When cubic As1 Au1 Ca1 Sr1 (F$\bar{4}$3m) is calculated with PBEsol, the ΔH$_f$ is -0.94 eV/atom.

We ran rMS-RPBEl on trigonal As1 Au1 P1 (P3m1) and found that its ΔH$_f$ is 0.13 eV/atom.

When orthorhombic S4 Sc2 Zr1 (Cmmm) is calculated with PBEsol, the ρ(300 K) is 36.9 μΩ·cm.

When cubic Mn1 O6 Sr2 Te1 (Fm$\bar{3}$m) is calculated with WC (remark: not the ground state), the net magnetization is 0.50 μB per atom.

We ran r2SCAN on rhombohedral Mg2 Nb1 O6 Ti1 (R3) and found that its calculated bandgap is 0.00 eV.

When hexagonal Br1 Cs1 F2 (P6$_3$/mmc) is calculated with r2SCAN, the ΔH$_f$ is -1.93 eV/atom.

We ran r2SCAN+D3(BJ) on monoclinic Nb1 Se4 Ti1 (P2/m) and found that its volume is 21.8 Å3/atom.

We ran HSE06 on C49 ZrSi$_2$ (-3% (001) biaxial strain, out-of-plane dimension fixed) and found that its average DOS within approximately ±0.2 eV of the Fermi level is 0.157 states/eV per atom, its strain energy per atom is 30.47 meV/atom and its average of the two in-plane principal stresses (tension taken as positive) is -10.56 GPa.

When orthorhombic As1 Ga3 N1 P1 (Imm2) is calculated with optB88-vdW, the ΔH$_f$ is -0.23 eV/atom.

We ran MACE-MPA-0 (machine-learned potential) on orthorhombic Ir5 V3 (Amm2) and found that its bulk modulus K is 293 GPa.

When monoclinic Co1 Cu2 S4 Si1 (Pc) is calculated with r2SCAN (remark: not the ground state; without LO-TO splitting), the highest-frequency Γ mode without LO–TO splitting is 502 1/cm.

When cubic Rh3 Sb1 (Pm$\bar{3}$m) (-2.4% biaxial strain parallel to (001)) is calculated with LDA (remark: without LO-TO splitting), the highest-frequency Γ mode without LO–TO splitting is 257 1/cm.